Computed values

Task: estimate the EAM (force field) result for ZrTi3Pd12 [P-3m1, no. 164].
Answer: S-wave velocity of the polycrystalline material 1.831 km s⁻¹ and Debye temperature from elastic constants 244.2 K

Task: estimate the HISS result for the Ru_Ir defect in IrAl6Si2 [P31m, no. 157] (1 out of 6) (remark: doubtful).
Answer: mean density of states in a window of roughly ±0.4 eV centred on E_F 0.181 states/eV per atom

Task: estimate the r²SCAN+rVV10 result for the Bi_Se defect in BaYAgSSe2 [Cmcm, no. 63] (1 out of 12) (remark: doubtful).
Answer: computed largest gap near E_F 0.747 eV

Q: What does HLE17 give for Rb2MgSnTe4 [I-42m, no. 121]?
A: The conduction-band effective mass is 0.58 m0.

Task: estimate the SOGGA result for the F_i× defect in GaAl3P2As2 [R3m, no. 160] (32-atom supercell, referenced to the pure elements).
Answer: E_form -2.10 eV

Task: estimate the r2SCAN result for Pt2Te [P6_3/mmc, no. 194].
Answer: mean density of states in a window of roughly ±0.2 eV centred on E_F 0.462 states/eV per atom

Q: What does WC give for the Au_Si defect in beta-Si3N4 (1 out of 18)?
A: The net magnetic moment of the simulation cell (spin only) is 1 μ_B and the largest single-site spin moment (m_max) is 0.196 μ_B.

Q: What does LDA give for MgHfN2 [R-3m, no. 166]?
A: The computed smallest direct gap is 2.281 eV.

Task: estimate the HSE06 result for a neutral Te vacancy (site 2 of 2) in a sheet of Mo2SSeTe2 (36-atom cell, from the pure elements).
Answer: E_form 2.34 eV

Task: estimate the r2SCAN result for Ge substituting for Sn in Au2AgIn2Sn [P-4m2] (1 in 4).
Answer: mean density of states in a window of roughly ±0.4 eV centred on E_F 0.343 states/eV per atom

Q: What does r²SCAN+D3(BJ) give for a freestanding sheet of kermesite (Sb2OS2) (1L)?
A: The conduction band minimum below the vacuum level is 3.31 eV.

Task: estimate the PET-MAD-S 1.6+D3(BJ) (machine-learned potential) result for a Cs3ClBr2(10-10) slab [P-3m1, no. 164] (8.7 Å thick layer).
Answer: surface energy 0.32 J/m^2

Task: estimate the HSE12s result for a Hf2PtNiSi2(11-20) slab [R3m, no. 160] (6.3 Å thick layer) (remark: doubtful: the run may have ended in a false, metastable or unconverged electronic or spin state).
Answer: computed band gap 0.00 eV

Q: What does LDA give for the V_Se× defect (site 2 of 2) in In2TeSe [P3m1, no. 156] (32-atom supercell, referenced to the pure elements) (remark: doubtful: it includes the strain energy of another functional's geometry)?
A: The E_form is 2.82 eV.

Task: estimate the r2SCAN result for Zr2CoNi [P21/m].
Answer: atomic volume 16.3 Å3/atom

Task: estimate the HSE06 result for CaCu2AlS4 [I-42m, no. 121].
Answer: mean density of states in a window of roughly ±0.4 eV centred on E_F 0.289 states/eV per atom

Q: What does HSE06 give for Zn substituting for Au in YAu2 [I4/mmm] (1 in 18)?
A: The ΔE_sub is 0.82 eV.

Q: What does mTASK give for Mg2SeTe [P3m1, no. 156]?
A: The computed band gap is 4.62 eV.

Q: What does LDA give for the Sn_Bi defect (site 2 of 2) in IrBi2O6 [Pc, no. 7] (12.5% Sn doping) (remark: doubtful: the cells may differ in a second way, such as a distortion that only some of them made, so their differences needn't come from the stated change)?
A: The mean density of states in a window of roughly ±0.4 eV centred on E_F is 0.514 states/eV per atom.

Q: What does r2SCAN give for Mg4La2PtLi [Pm, no. 6]?
A: The mean density of states in a window of roughly ±0.4 eV centred on E_F is 0.604 states/eV per atom.

Q: What does BEEF-vdW give for a neutral Pb vacancy in PbTiO3 [P21/m] (30-atom cell, from the pure elements) (remark: doubtful: it includes the strain energy of another functional's geometry)?
A: The E_form is 4.30 eV.

Task: estimate the mBEEF result for the N_i× defect in TiNbMo2Al12 [I4/mmm, no. 139] (32-atom supercell, referenced to the pure elements) (remark: doubtful: it includes the strain energy of another functional's geometry).
Answer: E_form -0.08 eV

Task: estimate the HSE06 result for Pd substituting for Ni (11-fold site) in Ni2Ge [P63/mmc] (1 in 24).
Answer: mean density of states in a window of roughly ±0.4 eV centred on E_F 0.396 states/eV per atom

Task: estimate the r²SCAN-L result for a neutral V vacancy in VS [P-6m2] (36-atom cell).
Answer: mean density of states in a window of roughly ±0.4 eV centred on E_F 0.704 states/eV per atom

Q: What does r2SCAN give for a neutral Pd vacancy (site 3 of 5) in MnPd14Cu [P4/mmm] (32-atom cell)?
A: The mean outward relaxation of the nearest neighbours around the defect is -0.037 Å and the greatest distance moved by any host atom is 0.040 Å.

Task: estimate the r2SCAN result for a Sc4IrCu2In(11-20) slab [R-3m, no. 166] (9.3 Å thick layer).
Answer: average nearest-neighbour interatomic distance 2.705 Å, slab thickness d between the centres of the outermost atoms 7.462 Å and shortest nearest-neighbor distance 2.601 Å

Q: What does r²SCAN+SOC give for a Ta3Mo2(1 1 0) slab [I4/mmm, no. 139] (9.1 Å thick layer)?
A: The mean density of states in a window of roughly ±0.2 eV centred on E_F is 0.788 states/eV per atom.

Task: estimate the r²SCAN+SOC result for PdGa3Sn [P2_1/m, no. 11].
Answer: mean density of states in a window of roughly ±0.2 eV centred on E_F 0.312 states/eV per atom

Task: estimate the r2SCAN result for a Zr4CSb2As(11-20) slab [P-3m1, no. 164] (7.2 Å thick layer).
Answer: surface energy 1.41 J/m^2

Q: What does PET-OMat-S (machine-learned potential) give for ZrTa2Ir2Ga2 [R-3m] (remark: without LO-TO splitting)?
A: The highest optical phonon frequency at Γ is 211 1/cm.

Q: What does AM05 give for the P_N defect in RbVN2 [Fd-3m, no. 227] (1 out of 16)?
A: The computed largest gap near E_F is 0.265 eV and the computed occupied-unoccupied gap is 0.265 eV.

Q: What does PBEsol give for the Ti_In defect in rock-salt InP [Fm-3m, no. 225] (1 out of 16)?
A: The ΔE_sub is -1.44 eV.